[RPA@PBEsol//r2SCAN+rVV10] AlMe3 adsorbed on 4H-SiC(000-1), with one H on each top C atom, 1.02 intact molecules per nm² (remark: not checked against measurements; counts from the monomer, though the vapour can be largely dimers): energy of adsorption, negative when adsorption is favorable = -0.30 eV
[r2SCAN + Landauer transport] the asymmetric 50.1° grain boundary (2 -3 0)/(-2 8 -7) (Σ39) in fluorite NiSi2 (remark: this method missed its lab check on pure metals' clean boundaries; a lower structure may exist; may depend on the cell's size; may not be converged): RA product = 3.86 fΩ m², average reflection probability R for electrons incident from the (2 3̄ 0) grain = 66.9 %, average reflection probability R for electrons incident from the (2̄ 8 7̄) grain = 68.3 %, Landauer G/A = 0.1753 ×10¹⁵ S/m²